Relaxed structures from a DFT study of an adlayer of CH3C on Ir(100)

They can include metastable forms and reference structures, such as a clean host or a free molecule. Learned potentials proposed many of the starting structures, and made any amorphous part.

A slab (C12H18Ir80), relaxed in rev-vdW-DF2 with the first 48 atoms held:
110
Lattice="10.9144 0 0 0 10.9144 0 0 0 25" pbc="T T F"
Ir 0 0 6
Ir 2.729 0 6
Ir 5.457 0 6
Ir 8.186 0 6
Ir 0 2.729 6
Ir 2.729 2.729 6
Ir 5.457 2.729 6
Ir 8.186 2.729 6
Ir 0 5.457 6
Ir 2.729 5.457 6
Ir 5.457 5.457 6
Ir 8.186 5.457 6
Ir 0 8.186 6
Ir 2.729 8.186 6
Ir 5.457 8.186 6
Ir 8.186 8.186 6
Ir 1.364 1.364 7.929
Ir 4.093 1.364 7.929
Ir 6.822 1.364 7.929
Ir 9.55 1.364 7.929
Ir 1.364 4.093 7.929
Ir 4.093 4.093 7.929
Ir 6.822 4.093 7.929
Ir 9.55 4.093 7.929
Ir 1.364 6.822 7.929
Ir 4.093 6.822 7.929
Ir 6.822 6.822 7.929
Ir 9.55 6.822 7.929
Ir 1.364 9.55 7.929
Ir 4.093 9.55 7.929
Ir 6.822 9.55 7.929
Ir 9.55 9.55 7.929
Ir 0 0 9.859
Ir 2.729 0 9.859
Ir 5.457 0 9.859
Ir 8.186 0 9.859
Ir 0 2.729 9.859
Ir 2.729 2.729 9.859
Ir 5.457 2.729 9.859
Ir 8.186 2.729 9.859
Ir 0 5.457 9.859
Ir 2.729 5.457 9.859
Ir 5.457 5.457 9.859
Ir 8.186 5.457 9.859
Ir 0 8.186 9.859
Ir 2.729 8.186 9.859
Ir 5.457 8.186 9.859
Ir 8.186 8.186 9.859
Ir 1.365 1.363 11.754
Ir 4.095 1.362 11.804
Ir 6.822 1.365 11.756
Ir 9.549 1.371 11.82
Ir 1.358 4.099 11.83
Ir 4.094 4.092 11.754
Ir 6.828 4.091 11.82
Ir 9.552 4.095 11.829
Ir 1.363 6.82 11.829
Ir 4.087 6.823 11.82
Ir 6.82 6.822 11.754
Ir 9.556 6.816 11.83
Ir 1.366 9.544 11.82
Ir 4.093 9.55 11.756
Ir 6.819 9.552 11.804
Ir 9.549 9.551 11.754
Ir 0 5.457 13.641
Ir 0 0 13.721
Ir 2.73 0.012 13.73
Ir 5.457 0 13.733
Ir 0.04 2.689 13.676
Ir 2.739 2.718 13.726
Ir 5.445 2.728 13.73
Ir 8.14 2.683 13.676
Ir 2.769 5.418 13.676
Ir 5.457 5.457 13.721
Ir 8.146 5.497 13.676
Ir 2.774 8.231 13.676
Ir 5.47 8.187 13.73
Ir 8.175 8.196 13.726
Ir 10.875 8.226 13.676
Ir 8.185 10.902 13.73
C 1.37 1.352 14.77
C 6.814 1.355 14.778
C 4.105 4.088 14.77
C 6.809 6.827 14.77
C 4.101 9.559 14.778
C 9.544 9.562 14.77
C 1.341 1.358 16.287
C 6.832 1.372 16.295
C 4.099 4.119 16.287
C 6.816 6.795 16.287
C 4.083 9.544 16.295
C 9.573 9.556 16.287
H 1.121 0.352 16.68
H 7.087 0.378 16.698
H 2.313 1.671 16.701
H 5.846 1.656 16.699
H 0.574 2.054 16.664
H 7.576 2.094 16.672
H 3.78 3.149 16.702
H 5.105 4.335 16.68
H 3.406 4.889 16.663
H 7.506 6.022 16.662
H 5.809 6.583 16.68
H 7.139 7.763 16.703
H 3.33 8.832 16.672
H 10.333 8.852 16.664
H 5.065 9.248 16.699
H 8.598 9.251 16.701
H 3.84 10.541 16.697
H 9.803 10.559 16.68

A slab (C12H18Ir80), relaxed in rev-vdW-DF2 with the first 48 atoms held:
110
Lattice="10.9144 0 0 0 10.9144 0 0 0 25" pbc="T T F"
Ir 0 0 6
Ir 2.729 0 6
Ir 5.457 0 6
Ir 8.186 0 6
Ir 0 2.729 6
Ir 2.729 2.729 6
Ir 5.457 2.729 6
Ir 8.186 2.729 6
Ir 0 5.457 6
Ir 2.729 5.457 6
Ir 5.457 5.457 6
Ir 8.186 5.457 6
Ir 0 8.186 6
Ir 2.729 8.186 6
Ir 5.457 8.186 6
Ir 8.186 8.186 6
Ir 1.364 1.364 7.929
Ir 4.093 1.364 7.929
Ir 6.822 1.364 7.929
Ir 9.55 1.364 7.929
Ir 1.364 4.093 7.929
Ir 4.093 4.093 7.929
Ir 6.822 4.093 7.929
Ir 9.55 4.093 7.929
Ir 1.364 6.822 7.929
Ir 4.093 6.822 7.929
Ir 6.822 6.822 7.929
Ir 9.55 6.822 7.929
Ir 1.364 9.55 7.929
Ir 4.093 9.55 7.929
Ir 6.822 9.55 7.929
Ir 9.55 9.55 7.929
Ir 0 0 9.859
Ir 2.729 0 9.859
Ir 5.457 0 9.859
Ir 8.186 0 9.859
Ir 0 2.729 9.859
Ir 2.729 2.729 9.859
Ir 5.457 2.729 9.859
Ir 8.186 2.729 9.859
Ir 0 5.457 9.859
Ir 2.729 5.457 9.859
Ir 5.457 5.457 9.859
Ir 8.186 5.457 9.859
Ir 0 8.186 9.859
Ir 2.729 8.186 9.859
Ir 5.457 8.186 9.859
Ir 8.186 8.186 9.859
Ir 1.364 1.363 11.754
Ir 4.095 1.371 11.82
Ir 6.821 1.364 11.756
Ir 9.548 1.362 11.804
Ir 1.37 4.099 11.83
Ir 4.091 4.095 11.829
Ir 6.815 4.091 11.82
Ir 9.549 4.092 11.755
Ir 1.366 6.82 11.829
Ir 4.087 6.816 11.83
Ir 6.823 6.823 11.755
Ir 9.557 6.823 11.82
Ir 1.363 9.544 11.82
Ir 9.551 9.55 11.756
Ir 4.094 9.551 11.754
Ir 6.824 9.552 11.804
Ir 2.729 5.457 13.641
Ir 0 0.012 13.73
Ir 2.729 0 13.721
Ir 8.186 0 13.733
Ir 2.69 2.688 13.676
Ir 5.503 2.683 13.676
Ir 8.199 2.728 13.73
Ir 10.905 2.718 13.726
Ir 10.875 5.417 13.676
Ir 5.498 5.496 13.676
Ir 8.186 5.457 13.722
Ir 2.768 8.226 13.676
Ir 5.468 8.196 13.726
Ir 8.174 8.186 13.73
Ir 10.869 8.231 13.676
Ir 5.459 10.902 13.73
C 1.359 1.353 14.77
C 6.829 1.355 14.778
C 9.538 4.088 14.77
C 6.833 6.828 14.77
C 4.097 9.563 14.77
C 9.545 9.56 14.778
C 1.389 1.361 16.287
C 6.811 1.369 16.295
C 9.546 4.117 16.287
C 6.826 6.798 16.286
C 9.566 9.546 16.295
C 4.067 9.557 16.287
H 1.647 0.364 16.68
H 6.592 0.366 16.697
H 0.407 1.639 16.702
H 7.786 1.69 16.699
H 2.131 2.085 16.663
H 6.042 2.064 16.673
H 9.895 3.157 16.7
H 8.534 4.302 16.682
H 10.217 4.907 16.663
H 6.095 6.064 16.663
H 7.82 6.531 16.68
H 6.558 7.783 16.701
H 3.263 8.902 16.662
H 10.351 8.868 16.671
H 5.019 9.189 16.702
H 8.6 9.206 16.701
H 3.901 10.572 16.681
H 9.765 10.554 16.696

A slab (C16H24Ir80), relaxed in rev-vdW-DF2 with the first 48 atoms held:
120
Lattice="10.9144 0 0 0 10.9144 0 0 0 25" pbc="T T F"
Ir 0 0 6
Ir 2.729 0 6
Ir 5.457 0 6
Ir 8.186 0 6
Ir 0 2.729 6
Ir 2.729 2.729 6
Ir 5.457 2.729 6
Ir 8.186 2.729 6
Ir 0 5.457 6
Ir 2.729 5.457 6
Ir 5.457 5.457 6
Ir 8.186 5.457 6
Ir 0 8.186 6
Ir 2.729 8.186 6
Ir 5.457 8.186 6
Ir 8.186 8.186 6
Ir 1.364 1.364 7.929
Ir 4.093 1.364 7.929
Ir 6.822 1.364 7.929
Ir 9.55 1.364 7.929
Ir 1.364 4.093 7.929
Ir 4.093 4.093 7.929
Ir 6.822 4.093 7.929
Ir 9.55 4.093 7.929
Ir 1.364 6.822 7.929
Ir 4.093 6.822 7.929
Ir 6.822 6.822 7.929
Ir 9.55 6.822 7.929
Ir 1.364 9.55 7.929
Ir 4.093 9.55 7.929
Ir 6.822 9.55 7.929
Ir 9.55 9.55 7.929
Ir 0 0 9.859
Ir 2.729 0 9.859
Ir 5.457 0 9.859
Ir 8.186 0 9.859
Ir 0 2.729 9.859
Ir 2.729 2.729 9.859
Ir 5.457 2.729 9.859
Ir 8.186 2.729 9.859
Ir 0 5.457 9.859
Ir 2.729 5.457 9.859
Ir 5.457 5.457 9.859
Ir 8.186 5.457 9.859
Ir 0 8.186 9.859
Ir 2.729 8.186 9.859
Ir 5.457 8.186 9.859
Ir 8.186 8.186 9.859
Ir 1.363 1.367 11.755
Ir 4.093 1.364 11.814
Ir 6.823 1.362 11.755
Ir 9.55 1.364 11.814
Ir 1.364 4.093 11.814
Ir 4.096 4.092 11.755
Ir 6.822 4.093 11.814
Ir 9.547 4.094 11.755
Ir 1.366 6.819 11.755
Ir 4.093 6.822 11.814
Ir 6.82 6.824 11.755
Ir 9.55 6.822 11.814
Ir 9.553 9.549 11.755
Ir 1.364 9.55 11.814
Ir 4.09 9.552 11.755
Ir 6.822 9.55 11.814
Ir 0 0 13.726
Ir 5.458 0 13.726
Ir 8.185 0.001 13.726
Ir 0.001 2.728 13.726
Ir 2.728 2.728 13.726
Ir 5.456 2.73 13.726
Ir 8.186 2.729 13.727
Ir 0.001 5.458 13.726
Ir 2.728 5.458 13.726
Ir 5.457 5.457 13.727
Ir 8.187 5.456 13.726
Ir -0.001 8.187 13.726
Ir 2.729 8.186 13.726
Ir 5.458 8.185 13.726
Ir 8.186 8.186 13.726
Ir 2.73 10.913 13.726
C 6.829 1.347 14.778
C 1.354 1.381 14.778
C 4.109 4.082 14.778
C 9.533 4.102 14.778
C 1.373 6.803 14.778
C 6.814 6.84 14.778
C 9.568 9.541 14.778
C 4.076 9.559 14.778
C 6.839 1.325 16.297
C 1.343 1.403 16.297
C 4.131 4.07 16.296
C 9.511 4.114 16.296
C 1.385 6.782 16.296
C 6.805 6.864 16.296
C 9.591 9.532 16.296
C 4.054 9.57 16.297
H 6.708 0.298 16.676
H 2.135 0.761 16.714
H 0.377 1.048 16.691
H 7.793 1.71 16.693
H 6.027 1.943 16.712
H 1.504 2.427 16.675
H 3.778 3.102 16.69
H 10.136 3.308 16.713
H 8.485 3.976 16.676
H 5.153 4.234 16.676
H 3.486 4.859 16.714
H 9.889 5.072 16.69
H 1.241 5.757 16.676
H 7.616 6.244 16.712
H 5.85 6.484 16.695
H 2.346 7.154 16.69
H 0.583 7.412 16.713
H 6.941 7.892 16.673
H 9.216 8.574 16.693
H 4.678 8.763 16.713
H 3.028 9.432 16.676
H 10.617 9.673 16.674
H 8.965 10.338 16.713
H 4.432 10.527 16.691

A slab (C16H24Ir80), relaxed in rev-vdW-DF2 with the first 48 atoms held:
120
Lattice="10.9144 0 0 0 10.9144 0 0 0 25" pbc="T T F"
Ir 0 0 6
Ir 2.729 0 6
Ir 5.457 0 6
Ir 8.186 0 6
Ir 0 2.729 6
Ir 2.729 2.729 6
Ir 5.457 2.729 6
Ir 8.186 2.729 6
Ir 0 5.457 6
Ir 2.729 5.457 6
Ir 5.457 5.457 6
Ir 8.186 5.457 6
Ir 0 8.186 6
Ir 2.729 8.186 6
Ir 5.457 8.186 6
Ir 8.186 8.186 6
Ir 1.364 1.364 7.929
Ir 4.093 1.364 7.929
Ir 6.822 1.364 7.929
Ir 9.55 1.364 7.929
Ir 1.364 4.093 7.929
Ir 4.093 4.093 7.929
Ir 6.822 4.093 7.929
Ir 9.55 4.093 7.929
Ir 1.364 6.822 7.929
Ir 4.093 6.822 7.929
Ir 6.822 6.822 7.929
Ir 9.55 6.822 7.929
Ir 1.364 9.55 7.929
Ir 4.093 9.55 7.929
Ir 6.822 9.55 7.929
Ir 9.55 9.55 7.929
Ir 0 0 9.859
Ir 2.729 0 9.859
Ir 5.457 0 9.859
Ir 8.186 0 9.859
Ir 0 2.729 9.859
Ir 2.729 2.729 9.859
Ir 5.457 2.729 9.859
Ir 8.186 2.729 9.859
Ir 0 5.457 9.859
Ir 2.729 5.457 9.859
Ir 5.457 5.457 9.859
Ir 8.186 5.457 9.859
Ir 0 8.186 9.859
Ir 2.729 8.186 9.859
Ir 5.457 8.186 9.859
Ir 8.186 8.186 9.859
Ir 1.366 1.367 11.756
Ir 4.093 1.365 11.815
Ir 6.82 1.362 11.756
Ir 9.55 1.365 11.815
Ir 1.365 4.093 11.815
Ir 4.096 4.095 11.756
Ir 6.822 4.093 11.815
Ir 9.548 4.091 11.756
Ir 1.363 6.819 11.756
Ir 4.093 6.822 11.815
Ir 6.824 6.825 11.756
Ir 9.55 6.822 11.815
Ir 4.09 9.549 11.756
Ir 1.364 9.55 11.815
Ir 6.822 9.55 11.815
Ir 9.553 9.552 11.756
Ir 2.729 0 13.727
Ir 5.458 0.001 13.726
Ir 8.186 0.001 13.726
Ir 10.913 -0.001 13.726
Ir 0 2.728 13.727
Ir 2.728 2.728 13.726
Ir 5.457 2.729 13.727
Ir 8.187 2.73 13.726
Ir 0.001 5.458 13.726
Ir 2.729 5.458 13.727
Ir 5.456 5.456 13.726
Ir 8.186 5.457 13.727
Ir 0 8.186 13.727
Ir 2.73 8.187 13.726
Ir 5.458 8.185 13.726
Ir 8.185 8.185 13.726
C 6.812 1.348 14.779
C 1.374 1.381 14.779
C 4.11 4.102 14.779
C 9.533 4.084 14.779
C 1.355 6.805 14.779
C 6.831 6.839 14.779
C 4.076 9.542 14.779
C 9.567 9.559 14.779
C 6.8 1.325 16.297
C 1.385 1.403 16.297
C 4.133 4.113 16.297
C 9.512 4.072 16.297
C 1.343 6.782 16.297
C 6.842 6.861 16.297
C 4.054 9.529 16.297
C 9.59 9.572 16.297
H 6.97 0.303 16.676
H 0.592 0.762 16.714
H 2.35 1.045 16.692
H 5.831 1.672 16.691
H 7.587 1.974 16.715
H 1.226 2.426 16.676
H 9.866 3.106 16.692
H 3.488 3.323 16.715
H 5.156 3.947 16.675
H 8.49 4.237 16.677
H 10.156 4.864 16.713
H 3.781 5.08 16.692
H 1.511 5.76 16.676
H 6.048 6.219 16.714
H 7.807 6.503 16.692
H 0.375 7.132 16.692
H 2.132 7.428 16.715
H 6.682 7.884 16.677
H 4.409 8.562 16.691
H 8.941 8.787 16.716
H 10.612 9.402 16.675
H 3.032 9.692 16.677
H 4.698 10.32 16.715
H 9.244 10.542 16.69

A slab (C16H24Ir80), relaxed in rev-vdW-DF2 with the first 48 atoms held:
120
Lattice="10.9144 0 0 0 10.9144 0 0 0 25" pbc="T T F"
Ir 0 0 6
Ir 2.729 0 6
Ir 5.457 0 6
Ir 8.186 0 6
Ir 0 2.729 6
Ir 2.729 2.729 6
Ir 5.457 2.729 6
Ir 8.186 2.729 6
Ir 0 5.457 6
Ir 2.729 5.457 6
Ir 5.457 5.457 6
Ir 8.186 5.457 6
Ir 0 8.186 6
Ir 2.729 8.186 6
Ir 5.457 8.186 6
Ir 8.186 8.186 6
Ir 1.364 1.364 7.929
Ir 4.093 1.364 7.929
Ir 6.822 1.364 7.929
Ir 9.55 1.364 7.929
Ir 1.364 4.093 7.929
Ir 4.093 4.093 7.929
Ir 6.822 4.093 7.929
Ir 9.55 4.093 7.929
Ir 1.364 6.822 7.929
Ir 4.093 6.822 7.929
Ir 6.822 6.822 7.929
Ir 9.55 6.822 7.929
Ir 1.364 9.55 7.929
Ir 4.093 9.55 7.929
Ir 6.822 9.55 7.929
Ir 9.55 9.55 7.929
Ir 0 0 9.859
Ir 2.729 0 9.859
Ir 5.457 0 9.859
Ir 8.186 0 9.859
Ir 0 2.729 9.859
Ir 2.729 2.729 9.859
Ir 5.457 2.729 9.859
Ir 8.186 2.729 9.859
Ir 0 5.457 9.859
Ir 2.729 5.457 9.859
Ir 5.457 5.457 9.859
Ir 8.186 5.457 9.859
Ir 0 8.186 9.859
Ir 2.729 8.186 9.859
Ir 5.457 8.186 9.859
Ir 8.186 8.186 9.859
Ir 1.366 1.361 11.756
Ir 4.093 1.364 11.815
Ir 6.82 1.367 11.756
Ir 9.55 1.364 11.815
Ir 1.364 4.093 11.815
Ir 4.09 4.094 11.756
Ir 6.821 4.093 11.814
Ir 9.553 4.092 11.756
Ir 1.363 6.825 11.756
Ir 4.093 6.821 11.815
Ir 6.823 6.819 11.756
Ir 9.55 6.822 11.815
Ir 4.096 9.549 11.756
Ir 1.364 9.55 11.814
Ir 6.822 9.55 11.814
Ir 9.547 9.551 11.756
Ir 0.001 0.001 13.726
Ir 2.728 0.001 13.726
Ir 5.457 0 13.726
Ir -0.001 2.73 13.726
Ir 2.729 2.729 13.726
Ir 5.458 2.728 13.726
Ir 8.185 2.728 13.726
Ir 0 5.457 13.726
Ir 2.73 5.456 13.726
Ir 5.458 5.458 13.726
Ir 8.185 5.458 13.726
Ir 0.001 8.185 13.726
Ir 2.728 8.185 13.726
Ir 5.456 8.187 13.726
Ir 8.186 8.186 13.727
Ir 8.187 10.913 13.726
C 1.372 1.345 14.779
C 6.814 1.382 14.779
C 4.075 4.1 14.779
C 9.568 4.085 14.779
C 1.357 6.84 14.779
C 6.829 6.802 14.779
C 4.112 9.542 14.779
C 9.531 9.558 14.779
C 1.383 1.321 16.297
C 6.804 1.406 16.297
C 4.051 4.109 16.297
C 9.592 4.075 16.297
C 6.837 6.778 16.297
C 1.348 6.863 16.297
C 4.136 9.533 16.297
C 9.509 9.567 16.297
H 1.251 0.293 16.674
H 7.612 0.783 16.714
H 5.847 1.027 16.694
H 2.337 1.705 16.693
H 0.572 1.94 16.714
H 6.941 2.433 16.675
H 9.209 3.12 16.694
H 4.668 3.296 16.713
H 3.023 3.978 16.674
H 10.62 4.207 16.674
H 8.973 4.886 16.714
H 4.436 5.062 16.695
H 6.711 5.749 16.674
H 2.163 6.248 16.712
H 0.396 6.476 16.695
H 7.789 7.167 16.696
H 6.021 7.39 16.713
H 1.477 7.891 16.675
H 3.749 8.58 16.694
H 10.129 8.757 16.713
H 8.482 9.434 16.675
H 5.165 9.661 16.673
H 3.522 10.347 16.713
H 9.892 10.522 16.694

A slab (C16H24Ir80), relaxed in rev-vdW-DF2 with the first 48 atoms held:
120
Lattice="10.9144 0 0 0 10.9144 0 0 0 25" pbc="T T F"
Ir 0 0 6
Ir 2.729 0 6
Ir 5.457 0 6
Ir 8.186 0 6
Ir 0 2.729 6
Ir 2.729 2.729 6
Ir 5.457 2.729 6
Ir 8.186 2.729 6
Ir 0 5.457 6
Ir 2.729 5.457 6
Ir 5.457 5.457 6
Ir 8.186 5.457 6
Ir 0 8.186 6
Ir 2.729 8.186 6
Ir 5.457 8.186 6
Ir 8.186 8.186 6
Ir 1.364 1.364 7.929
Ir 4.093 1.364 7.929
Ir 6.822 1.364 7.929
Ir 9.55 1.364 7.929
Ir 1.364 4.093 7.929
Ir 4.093 4.093 7.929
Ir 6.822 4.093 7.929
Ir 9.55 4.093 7.929
Ir 1.364 6.822 7.929
Ir 4.093 6.822 7.929
Ir 6.822 6.822 7.929
Ir 9.55 6.822 7.929
Ir 1.364 9.55 7.929
Ir 4.093 9.55 7.929
Ir 6.822 9.55 7.929
Ir 9.55 9.55 7.929
Ir 0 0 9.859
Ir 2.729 0 9.859
Ir 5.457 0 9.859
Ir 8.186 0 9.859
Ir 0 2.729 9.859
Ir 2.729 2.729 9.859
Ir 5.457 2.729 9.859
Ir 8.186 2.729 9.859
Ir 0 5.457 9.859
Ir 2.729 5.457 9.859
Ir 5.457 5.457 9.859
Ir 8.186 5.457 9.859
Ir 0 8.186 9.859
Ir 2.729 8.186 9.859
Ir 5.457 8.186 9.859
Ir 8.186 8.186 9.859
Ir 1.367 1.365 11.756
Ir 4.093 1.364 11.815
Ir 6.82 1.361 11.756
Ir 9.55 1.364 11.815
Ir 1.364 4.093 11.815
Ir 4.094 4.096 11.756
Ir 6.821 4.093 11.815
Ir 9.547 4.091 11.756
Ir 1.363 6.819 11.756
Ir 4.093 6.821 11.815
Ir 6.825 6.823 11.756
Ir 9.55 6.821 11.815
Ir 4.09 9.549 11.756
Ir 1.364 9.55 11.815
Ir 6.822 9.55 11.815
Ir 9.551 9.553 11.756
Ir 2.729 0 13.729
Ir 5.458 0.001 13.726
Ir 8.186 0 13.729
Ir 10.913 -0.001 13.726
Ir 0 2.729 13.725
Ir 2.728 2.728 13.726
Ir 5.457 2.729 13.725
Ir 8.187 2.73 13.726
Ir 0.001 5.458 13.726
Ir 2.729 5.457 13.729
Ir 5.456 5.456 13.726
Ir 8.186 5.457 13.728
Ir 0 8.186 13.725
Ir 2.73 8.187 13.726
Ir 5.457 8.186 13.725
Ir 8.185 8.185 13.726
C 1.374 1.382 14.779
C 6.803 1.356 14.779
C 4.11 4.103 14.779
C 9.541 4.075 14.779
C 1.346 6.813 14.779
C 6.831 6.839 14.779
C 4.085 9.532 14.779
C 9.567 9.56 14.779
C 1.381 1.409 16.297
C 6.773 1.352 16.297
C 9.534 4.047 16.297
C 4.137 4.111 16.297
C 1.317 6.808 16.297
C 6.839 6.865 16.297
C 4.081 9.502 16.297
C 9.595 9.567 16.297
H 7.121 0.385 16.698
H 0.613 0.738 16.715
H 2.36 1.092 16.694
H 5.75 1.521 16.67
H 7.419 2.142 16.714
H 1.18 2.426 16.673
H 9.717 3.026 16.672
H 3.462 3.346 16.715
H 5.152 3.905 16.674
H 8.562 4.382 16.696
H 10.315 4.704 16.715
H 3.823 5.091 16.693
H 1.659 5.839 16.697
H 6.077 6.188 16.715
H 7.821 6.555 16.693
H 0.294 6.983 16.671
H 1.967 7.594 16.714
H 6.631 7.88 16.674
H 4.247 8.477 16.67
H 8.923 8.8 16.715
H 10.611 9.365 16.673
H 3.116 9.852 16.699
H 4.874 10.144 16.714
H 9.278 10.546 16.694

A slab (C18H27Ir80), relaxed in rev-vdW-DF2 with the first 48 atoms held:
125
Lattice="10.9144 0 0 0 10.9144 0 0 0 25" pbc="T T F"
Ir 0 0 6
Ir 2.729 0 6
Ir 5.457 0 6
Ir 8.186 0 6
Ir 0 2.729 6
Ir 2.729 2.729 6
Ir 5.457 2.729 6
Ir 8.186 2.729 6
Ir 0 5.457 6
Ir 2.729 5.457 6
Ir 5.457 5.457 6
Ir 8.186 5.457 6
Ir 0 8.186 6
Ir 2.729 8.186 6
Ir 5.457 8.186 6
Ir 8.186 8.186 6
Ir 1.364 1.364 7.929
Ir 4.093 1.364 7.929
Ir 6.822 1.364 7.929
Ir 9.55 1.364 7.929
Ir 1.364 4.093 7.929
Ir 4.093 4.093 7.929
Ir 6.822 4.093 7.929
Ir 9.55 4.093 7.929
Ir 1.364 6.822 7.929
Ir 4.093 6.822 7.929
Ir 6.822 6.822 7.929
Ir 9.55 6.822 7.929
Ir 1.364 9.55 7.929
Ir 4.093 9.55 7.929
Ir 6.822 9.55 7.929
Ir 9.55 9.55 7.929
Ir 0 0 9.859
Ir 2.729 0 9.859
Ir 5.457 0 9.859
Ir 8.186 0 9.859
Ir 0 2.729 9.859
Ir 2.729 2.729 9.859
Ir 5.457 2.729 9.859
Ir 8.186 2.729 9.859
Ir 0 5.457 9.859
Ir 2.729 5.457 9.859
Ir 5.457 5.457 9.859
Ir 8.186 5.457 9.859
Ir 0 8.186 9.859
Ir 2.729 8.186 9.859
Ir 5.457 8.186 9.859
Ir 8.186 8.186 9.859
Ir 4.11 4.101 11.729
Ir 1.372 6.804 11.729
Ir 6.813 6.839 11.729
Ir 4.075 9.542 11.729
Ir 1.363 1.349 11.771
Ir 4.094 1.364 11.793
Ir 6.827 1.379 11.776
Ir 9.55 1.365 11.819
Ir 1.372 4.08 11.824
Ir 6.837 4.1 11.825
Ir 9.564 4.09 11.774
Ir 4.092 6.821 11.804
Ir 9.549 6.822 11.793
Ir 1.35 9.543 11.824
Ir 6.815 9.566 11.826
Ir 9.535 9.554 11.773
Ir 2.639 0.026 13.743
Ir 5.55 2.702 13.744
Ir 2.838 2.789 13.725
Ir 5.431 5.43 13.716
Ir 10.887 5.368 13.746
Ir 2.701 5.482 13.717
Ir 8.123 5.567 13.726
Ir 0.059 8.08 13.723
Ir 2.752 8.212 13.715
Ir 5.483 8.161 13.714
Ir 8.21 8.278 13.742
Ir 5.351 10.852 13.724
Ir 8.032 0.208 13.842
Ir 0.161 2.526 13.82
Ir 8.394 2.888 13.836
Ir 10.712 10.76 13.826
C 4.081 4.161 14.799
C 1.425 6.832 14.799
C 6.746 6.81 14.799
C 4.103 9.48 14.798
C 6.444 1.204 14.886
C 9.554 1.376 14.87
C 1.734 1.523 14.88
C 9.388 4.471 14.887
C 9.706 9.184 14.879
C 4.059 4.207 16.314
C 6.688 6.794 16.313
C 1.463 6.861 16.313
C 4.121 9.426 16.313
C 6.324 1.257 16.388
C 9.616 1.405 16.378
C 1.835 1.47 16.382
C 9.432 4.58 16.391
C 9.644 9.077 16.381
H 5.256 1.245 16.66
H 2.898 1.403 16.666
H 10.234 2.236 16.731
H 3.038 4.051 16.699
H 4.413 5.183 16.682
H 9.357 5.643 16.672
H 6.883 5.785 16.708
H 2.409 6.441 16.693
H 5.694 7.109 16.669
H 1.378 7.893 16.69
H 9.535 8.015 16.658
H 3.78 8.442 16.673
H 5.138 9.594 16.703
H 10.058 0.489 16.784
H 1.319 0.597 16.81
H 8.626 1.522 16.832
H 6.757 2.178 16.812
H 4.708 3.434 16.753
H 10.375 4.198 16.814
H 0.641 6.274 16.752
H 7.425 7.483 16.756
H 8.788 9.624 16.808
H 3.457 10.185 16.755
H 6.798 0.387 16.874
H 1.427 2.379 16.856
H 8.594 4.047 16.871
H 10.569 9.442 16.86

A slab (C18H27Ir80), relaxed in rev-vdW-DF2 with the first 48 atoms held:
125
Lattice="10.9144 0 0 0 10.9144 0 0 0 25" pbc="T T F"
Ir 0 0 6
Ir 2.729 0 6
Ir 5.457 0 6
Ir 8.186 0 6
Ir 0 2.729 6
Ir 2.729 2.729 6
Ir 5.457 2.729 6
Ir 8.186 2.729 6
Ir 0 5.457 6
Ir 2.729 5.457 6
Ir 5.457 5.457 6
Ir 8.186 5.457 6
Ir 0 8.186 6
Ir 2.729 8.186 6
Ir 5.457 8.186 6
Ir 8.186 8.186 6
Ir 1.364 1.364 7.929
Ir 4.093 1.364 7.929
Ir 6.822 1.364 7.929
Ir 9.55 1.364 7.929
Ir 1.364 4.093 7.929
Ir 4.093 4.093 7.929
Ir 6.822 4.093 7.929
Ir 9.55 4.093 7.929
Ir 1.364 6.822 7.929
Ir 4.093 6.822 7.929
Ir 6.822 6.822 7.929
Ir 9.55 6.822 7.929
Ir 1.364 9.55 7.929
Ir 4.093 9.55 7.929
Ir 6.822 9.55 7.929
Ir 9.55 9.55 7.929
Ir 0 0 9.859
Ir 2.729 0 9.859
Ir 5.457 0 9.859
Ir 8.186 0 9.859
Ir 0 2.729 9.859
Ir 2.729 2.729 9.859
Ir 5.457 2.729 9.859
Ir 8.186 2.729 9.859
Ir 0 5.457 9.859
Ir 2.729 5.457 9.859
Ir 5.457 5.457 9.859
Ir 8.186 5.457 9.859
Ir 0 8.186 9.859
Ir 2.729 8.186 9.859
Ir 5.457 8.186 9.859
Ir 8.186 8.186 9.859
Ir 4.094 4.087 11.739
Ir 4.092 9.549 11.735
Ir 1.361 1.374 11.754
Ir 4.093 1.366 11.799
Ir 6.825 1.377 11.753
Ir 9.55 1.367 11.821
Ir 1.357 4.093 11.817
Ir 6.829 4.093 11.819
Ir 9.551 4.097 11.821
Ir 1.359 6.815 11.76
Ir 4.093 6.817 11.797
Ir 6.825 6.812 11.76
Ir 9.55 6.822 11.827
Ir 9.55 9.549 11.769
Ir 1.373 9.551 11.797
Ir 6.814 9.551 11.795
Ir 2.737 2.73 13.713
Ir 5.451 2.73 13.717
Ir 2.742 5.442 13.71
Ir 5.448 5.445 13.713
Ir 0.005 8.228 13.705
Ir 2.73 8.187 13.709
Ir 5.451 8.19 13.706
Ir 8.175 8.226 13.706
Ir 0.011 10.892 13.707
Ir 2.733 10.904 13.707
Ir 5.453 10.905 13.704
Ir 8.176 10.89 13.707
Ir 0.049 2.68 13.831
Ir 8.138 2.679 13.83
Ir 0.057 5.524 13.841
Ir 8.132 5.523 13.84
C 1.476 1.348 14.806
C 6.715 1.346 14.806
C 4.075 4.095 14.786
C 1.521 6.809 14.815
C 6.675 6.82 14.812
C 4.105 9.571 14.775
C 9.549 9.57 14.777
C 9.549 2.75 15.148
C 9.551 5.589 15.152
C 1.582 1.306 16.317
C 6.62 1.292 16.317
C 4.042 4.096 16.303
C 1.679 6.826 16.321
C 6.522 6.851 16.319
C 4.131 9.607 16.29
C 9.551 9.592 16.294
H 5.617 0.969 16.63
H 2.621 1.115 16.623
C 9.544 2.695 16.629
C 9.547 5.844 16.612
H 2.725 7.047 16.587
H 5.494 7.138 16.589
H 7.344 0.582 16.748
H 4.705 3.32 16.72
H 3.022 3.898 16.672
H 4.361 5.068 16.709
H 3.342 8.976 16.728
H 10.414 9.042 16.705
H 8.629 9.148 16.706
H 5.104 9.271 16.683
H 3.966 10.629 16.663
H 9.615 10.622 16.678
H 0.954 0.511 16.753
H 1.289 2.266 16.768
H 6.801 2.282 16.764
H 1.443 5.843 16.759
H 6.707 5.858 16.759
H 9.544 6.936 16.768
H 1.042 7.584 16.805
H 7.203 7.573 16.797
H 9.564 1.636 16.938
H 8.638 3.145 17.058
H 10.429 3.178 17.066
H 8.652 5.438 17.103
H 10.439 5.442 17.109
